| Crystal | Symmetry | Functional | Result |
|---|---|---|---|
| YInN2 | P4/mmm, no. 123 | PBEsol | shear modulus (Hill average) 107.8 GPa; Young's modulus (Hill average) 265.9 GPa; elastic constant C11 320.9 GPa; elastic constant C12 79.53 GPa; elastic constant C13 98.65 GPa; elastic constant C33 300.7 GPa |
| Zn4S3Te | P3m1, no. 156 | MACE-MPA-0 (machine-learned potential) | shear modulus (Hill average) 23.65 GPa; Young's modulus (Hill average) 62.27 GPa; elastic constant C11 87.01 GPa; elastic constant C12 41.73 GPa; elastic constant C13 34.38 GPa; elastic constant C33 116.4 GPa |
| Li2Ag4O3 | P-3m1, no. 164 | SevenNet-0 (machine-learned potential) | shear modulus (Hill average) 15.37 GPa; Young's modulus (Hill average) 39.71 GPa; elastic constant C11 71.26 GPa; elastic constant C12 21.68 GPa; elastic constant C13 18.98 GPa; elastic constant C33 38.15 GPa |
| In3P2As | Imm2 | PBE+D4 | shear modulus (Hill average) 29.12 GPa; Young's modulus (Hill average) 75.42 GPa; Poisson's ratio (Hill average) 0.295; Vickers hardness (empirical estimate) 4.397 GPa; longitudinal speed of sound in a polycrystal 4.484 km/s |